DFT results

Task: estimate the MGGAC result for Sc4CNSe2 [#10].
Answer: density of electronic states g(E) within roughly 0.4 eV on either side of the Fermi level 0.278 states/eV per atom

Q: What does EV93 give for a sheet of Pt2SSe3 (remark: doubtful)?
A: The ionization potential (IP) is 5.60 eV.

Task: estimate the HSE06 result for a neutral Si monovacancy (V_Si) (site 12 of 13) in Sn3Si13 [#8] (48-site supercell, μ_Si at the Si-rich limit) (remark: doubtful: it includes the strain energy of another functional's geometry).
Answer: formation enthalpy 1.55 eV

Task: estimate the HSE12 result for RbCaH2F [#123].
Answer: theoretical widest DOS gap near the Fermi level EF 4.629 eV and theoretical energy separation between the highest filled and lowest empty states 4.629 eV

Q: What does rVV10 give for a neutral S-on-Ge antisite in GeSH2 [Cm] (36-atom cell, from the pure elements) (remark: doubtful: it relaxed to a cell whose proportions differ from the given one's by over 8%)?
A: The formation enthalpy is 2.09 eV.

Task: estimate the PBEsol result for Tl2MnBr6 [#225].
Answer: lattice constant a 10.03 Å, density 6.207 g/cm³, mean nearest-neighbor separation 2.666 Å and avg. NN distance (Br) 2.414 Å

Q: What does HSE12 give for Sc3Fe8Ga [R3m]?
A: The density of electronic states g(E) within roughly 0.4 eV on either side of the Fermi level is 0.357 states/eV per atom, the spin polarisation in the vicinity of the Fermi level is -36.28 % and the maximum spin magnetic moment on a single atom is 3.157 Bohr magnetons.

Task: estimate the vdW-DF3-opt2 result for Zr2CoNiBi2 [#115].
Answer: volume 19.8 Å^3/atom

Task: estimate the HSE06 result for Te incorporated on the P sublattice (Te_P) (next to 4 Al) in GaAl2P3 [#186] (1 out of 18).
Answer: theoretical widest DOS gap near the Fermi level EF 2.087 eV and theoretical energy separation between the highest filled and lowest empty states 0.000 eV

Task: estimate the r2SCAN+SOC result for the (100) CaCuPtGe2 surface [#119] (8.4 Å thick layer).
Answer: density of electronic states g(E) within roughly 0.2 eV on either side of the Fermi level 0.440 states/eV per atom

Q: What does HSE06 give for the (110) half-Heusler LiZnAs surface [#216] (4.2 Å thick layer)?
A: The E_vac − E_CBM is 2.45 eV.

Q: What does r²SCAN give for a (001)-oriented slab of Rh3Ni4 (around 12 Å thick, {100} surface in the parent cubic setting, substitutional Co on the outermost Rh sites)?
A: The magnetic moment per atom is 1.13 μB/atom.

Q: What does PBEsol give for Si incorporated on the Al sublattice (Si_Al) (site 2 of 2) in InAlSb2 [#160] (1 out of 8)?
A: The substitution energy E_sub is 1.27 eV.

Task: estimate the LDA result for a neutral Mn monovacancy (V_Mn) (site 2 of 2) in MgMn2P2O8F2 [#2] (supercell of 30 atoms).
Answer: theoretical widest DOS gap near the Fermi level EF 0.602 eV and theoretical energy separation between the highest filled and lowest empty states 0.000 eV

Task: estimate the PBEsol result for CoCrP2 [#11].
Answer: enthalpy of formation -0.69 eV per atom

Q: What does PET-OMat-S (machine-learned potential) give for Ni8P [#139]?
A: The enthalpy of formation is -0.12 eV per atom.